Calculated properties

With a mean-field microkinetic model on r2SCAN+rVV10//rev-vdW-DF2 (worse than guessing on published processes), we obtain for Ni(CO)₄/SiH₄/H₂ thermal ALD of NiSi on Ni/Si-terminated NiSi(010), cell axes ordered b < a < c (doses: 10 Pa for 2 s then 100 Pa for 10 s then 100 Pa for 10 s, with 5 s purges) (remark: this model missed its lab check; growth from the precursor alone may be false; the model has no sink for the precursor's carbon, so any that stays limits growth; saturation is unsure, as dense layers rebuild the surface; unlimited, CVD-like growth from an endless supply of gas, off the film's composition, with solid C favoured; the amount may depend on the film's assumed reach) a net Ni growth per cycle (100 °C) of 46 atoms/nm² and a net Si growth per cycle (100 °C) of 91 atoms/nm². With a mean-field microkinetic model on rev-vdW-DF2 (worse than guessing on published processes), we obtain for thermal ALD of Ni on Ni(111) from NiCl2, then CH3CH2I, then H2 (doses: 10 Pa for 2 s then 100 Pa for 10 s then 100 Pa for 10 s, with 5 s purges) (remark: this model missed its lab check; growth may be false or begin too cold, as the functionals may put it too far downhill; self-limited growth) a net Ni growth per cycle (300 °C) of 3.5 atoms/nm².